Calculations on rhombohedral ZnSc4As4S (space group #160) (-1.5% [11-20] uniaxial strain) with PBEsol yield a theoretical band gap E_g of 0.96 eV.